Computed values

* Pb2HfTiO6 (space group I4mm), at 5 GPa: r2SCAN meta-GGA lowest zone-center optical phonon frequency (negative if imaginary) -51.18 cm⁻¹, average ε_∞ 6.233, isotropically averaged refractive index n(λ → ∞) 2.497, Δn (n_e − n_o) -0.041
* ThFe₄Al₈ (space group I4/mmm, no. 139): PET-OMat-S (machine-learned potential) lowest zone-center optical phonon frequency (negative if imaginary) 106.6 cm⁻¹
* rock-salt SnSb (space group Fm-3m), +2.4% biaxial strain in the (001) plane, other dimensions held: GGA-PBEsol lowest zone-center optical phonon frequency (negative if imaginary) 47.50 cm⁻¹
* silicon(IV) oxide (SiO₂) (space group I4₁/amd, no. 141): GGA-PBEsol lowest zone-center optical phonon frequency (negative if imaginary) 339.5 cm⁻¹, average ε_∞ 3.256, isotropically averaged refractive index n(λ → ∞) 1.804, Δn (n_e − n_o) 0.018 [measured: SiO2 (amorphous, fused silica): refractive index = 1.55 (at 200 nm); SiO2 (quartz (amethyst), P3121): size of the birefringence = 0.009 (single crystal); SiO2 (α-quartz, P3121): electronic permittivity = 2.4]
* AlBN₂ (space group P3m1, no. 156), at 20 GPa: GGA-PBE lowest zone-center optical phonon frequency (negative if imaginary) 146.6 cm⁻¹, average ε_∞ 4.736
* TaW (space group Cmmm, no. 65): rev-vdW-DF2 lowest zone-center optical phonon frequency (negative if imaginary) 137.9 cm⁻¹
* Ta4B3 (space group R3m): PET-OMAD-S (machine-learned potential) lowest zone-center optical phonon frequency (negative if imaginary) 74.93 cm⁻¹
* nickelous oxide (NiO) (space group P4₂/mmc, no. 131), +1% uniaxial strain along [100]: SevenNet-l3i5 (machine-learned potential) lowest zone-center optical phonon frequency (negative if imaginary) 111.1 cm⁻¹